DFT results

SrPd2Ge2 [I4/mmm] by LDA -> density of states within about 0.2 eV of the Fermi level 0.559 states/eV per atom
ScAgZn₂(110) surface [F-43m, no. 216], 9.0 Å thick by HSE06 -> computed band gap 0.00 eV
TiPt4Se10 [P-3m1], neutral Pt interstitial, 45-atom cell by TM -> density of states within about 0.4 eV of the Fermi level 0.255 states/eV per atom
LaRhSi [P213] by LDA -> density of states within about 0.4 eV of the Fermi level 0.477 states/eV per atom